Simulation summary

r2SCAN+rVV10 gives Ag1 Cl4 K1 Tl1 in Cmcm, #63 a states at Fermi level with spin-orbit coupling of 0.36 per eV per atom. r2SCAN+U+rVV10 gives Br4 Li1 Mn1 in P-1, #2 an electron mass (at 9° from [110]) of 1.1 m_e, an electron mass (at 19° from [10−1]) of 2.6 m_e and an electron mass (at 27° from [101]) of 15 m_e.